Calculated properties

Within DFT (PBEsol), Li$_2$Co$_3$ [P4/nmm] is found to have a D$_{calc}$ of 5.12 g cm⁻³ and a density of states at the Fermi level of 0.87 per eV per atom.